First-principles data

At the rev-vdW-DF2 level, Cu(P(CH3)3)(acac) adsorbed on Al-terminated θ-CuAl2(001) precovered with 1.6 acac per nm² (1.83 nm² cell, acac: acetylacetonate) (remark: this method missed its lab check on clean surfaces; the surface itself rearranges; an adsorbed state may be short-lived; it may split as it lands) shows a chemisorption or physisorption energy (negative if bound) of -3.71 eV.